Computed values

BeCdSeTe in Pmm2 (+0.5% uniaxial deformation along [001]) was studied in rMS-RPBEl, where its computed electronic band gap equals 1.25 eV.
AuSn2In in P4/mmm was studied in LDA, where its computed electronic band gap equals 0.00 eV.
Within AM05, ordered Mg0.5Cd0.5O in R3m (4 GPa) (remark: without LO-TO splitting) is found to have an ω_max(Γ) of 582 cm-1.
Within HSE, CoAgNi4Ga2 in I4/mmm is found to have a computed electronic band gap of 0.00 eV.
Within GGA-PBEsol, Ti2TaRe3 in P3m1 is found to have a ΔH_f of -0.33 eV per atom.
In4GaSb5 in R3m was studied in GGA-PBEsol, where its D_calc equals 5.653 g cm⁻³, its average distance from each atom to its closest neighbor equals 2.769 angstrom, its length of lattice vector a equals 4.556 angstrom, its lattice parameter c equals 55.78 angstrom and its mean distance between the gallium site and the 4 closest atoms equals 2.718 angstrom.
Ag2ZnSiS4 in I-42m was studied in GGA-PBEsol (remark: doubtful: two programs disagree under PBEsol), where its hole conductivity effective mass (directional harmonic mean) equals 0.999 m0.
Within GGA-PBEsol, YInGe2O7 in C2 (biaxially strained by -1% in the (001) plane) (remark: without LO-TO splitting) is found to have an ω_max(Γ) of 893 cm-1.
TiAl4 in I4/m was studied in GGA-PBEsol, where its ρ_ph(300 K) in the ab plane equals 27.21 uOhm cm, its phonon-limited resistivity along the c axis at 300 K equals 54.81 uOhm cm, its EPC constant λ equals 0.616 and its mean free path of electrons at 300 K equals 4.538 nm.
Y5B in R-3m was studied in r²SCAN, where its average DOS within approximately ±0.2 eV of the Fermi level equals 1.499 states/eV per atom, its single-crystal elastic constant C11 equals 42.41 GPa, its single-crystal elastic constant C12 equals 52.54 GPa, its single-crystal elastic constant C13 equals 21.92 GPa, its single-crystal elastic constant C33 equals 78.29 GPa and its single-crystal elastic constant C44 equals 14.68 GPa.
AgIn3As2Se2 in P-4m2 was studied in GGA-PBEsol (remark: without LO-TO splitting), where its ω_max(Γ) equals 220 cm-1.
Within PBEsol+DMFT, TiSi2C3 in P3m1 is found to have a max. long-lived d moment (PM state) of 0.034 μB and a maximum short-time (τ = 0) d-shell moment of 1.463 μB.
LaHS2 in P2_1/m was studied in HISS (remark: doubtful), where its hole conductivity effective mass (directional harmonic mean) equals 0.673 m0.
Within optPBE-vdW, CaGaSi in Pmmm is found to have a computed electronic band gap of 0.00 eV. Experiment gives CaGaSi (phase not stated) a band gap of 0 eV (a metal, no gap).
NbTa2Mo6 in P-31m was studied in PET-OMat-S (machine-learned potential), where its lowest zone-center optical phonon frequency (negative if imaginary) equals 113.1 cm-1.
ScCu2Au2Sn in Imm2 was studied in GGA-PBEsol (remark: doubtful: the cell and its end members may not have kept one structure), where its E_mix (ref. ScCu4Sn and ScAu4Sn, both F-43m) equals -43.29 meV/atom.